DFT results

Sr₂Ca₁₇ (space group #166) / r2SCAN / μ0M 0.011 T / spin polarisation P(EF) -2 %
Cs₅Au₂OI (space group #71) / r²SCAN+rVV10 / m*_DOS (electrons) 1.9 m0 / effective density of states in the conduction band at 300 K 6.6e+19 per cm³ / energy separation between the two lowest conduction bands 0.12 eV / effective mass of holes 1.1 m0 / hole DOS mass mdh 5.9 m0 / effective valence band density of states (300 K) 3.6e+20 per cm³
LaAsO (space group P21/m) / HSE06 / calculated bandgap 0.00 eV
LuPtGa (space group #62) / r2SCAN / nearest-neighbour Pt–Ga distance 2.56 Å / nearest-neighbour Lu–Pt distance 2.86 Å
ThSbTe (space group #129) / r²SCAN+rVV10 / reflectivity for light of wavelength 450 nm 42 % / reflectivity for light of wavelength 550 nm 35 % / reflectivity for light of wavelength 633 nm 30 % / reflectivity for light of wavelength 650 nm 29 %
HfZrTi2P2 (space group I4mm) / r2SCAN / Bader partial charge averaged over Hf sites 1.27 e / Bader partial charge averaged over Zr sites 1.33 e / Bader partial charge averaged over Ti sites 0.77 e / Bader partial charge averaged over P sites -2.07 e
LaPdPtAl (space group P-6m2) / r2SCAN / ε2^inter(0.5 eV) 74 / ε2^inter(0.75 eV) 50 / ε2^inter(1 eV) 34 / ε2^inter(1.25 eV) 24 / ε2^inter(1.5 eV) 13 / ε2^inter(2 eV) 8.9
TlCuScCl₆ (space group #5) / r²SCAN+U+rVV10 / convex hull distance ΔE_hull 38 meV atom⁻¹ / density ρ 3.59 g/cm^3 / formation energy with SOC -1.545 eV per atom
CsCaScBr₆ (space group #149) / r2SCAN / r2SCAN band gap before spin-orbit correction 3.92 eV
Cs4Mg3CdF12 (space group R-3m) / r²SCAN + SOC / valence-band spin-splitting energy 0.00 meV / valence-band spin-splitting strength αv 0.00 eV Å / spin-orbit-induced spin splitting in the conduction band 0.00 meV / conduction-band spin-splitting coefficient α 0.00 eV Å
BaCuSb (space group #194) / r²SCAN+rVV10 / product of resistivity and electron mean free path along the least favourable axis 544 ×10⁻¹⁶ Ω m²
C₁₃H₁₄BN₃O (space group #1) / r²SCAN+rVV10 / energy separation between the two highest valence bands 0.04 eV
Rb4Ce3CrS8 (space group R-3m) / r²SCAN+rVV10 / nearest-neighbour Cr–S distance 2.61 Å / nearest-neighbour Ce–S distance 2.82 Å / nearest-neighbour Rb–S distance 3.27 Å
RbMgInP2 (space group C2/m) / r²SCAN+rVV10 shifted to the HSE06 gap / calculated absorption onset relative to the band gap 0.06 eV / direct-transition absorption onset at α = 10 × 10⁴ cm⁻¹ 2.98 eV / absorption coefficient at 589 nm from direct transitions 3.8 per μm / photovoltaic efficiency limit of a 0.5 μm film from direct optical transitions 24.7 %
CaYPuO₆ (space group #163) / r²SCAN+U / Pu magnetic moment 1.24 μB / O magnetic moment -0.08 μB
MoNCl₃ (space group #2) / r²SCAN+rVV10 / stiffness coefficient c44 11.1 GPa / stiffness coefficient c55 9.2 GPa / stiffness coefficient c66 7.2 GPa / stiffness coefficient c14 1.4 GPa / stiffness coefficient c15 -0.3 GPa / stiffness coefficient c16 0.3 GPa